Simulation summary

Q: What does hybrid DFT (HSE06) give for Lu2Ni2In (#65) (with the a axis shorter than b) (remark: not checked against measurements)?
A: The combined area of the spin-up and spin-down Fermi surfaces is 23.2 Å⁻², the average Fermi velocity is 7.54 ×10⁵ m/s and the Fermi-level DOS per atom is 0.422 states/(eV atom).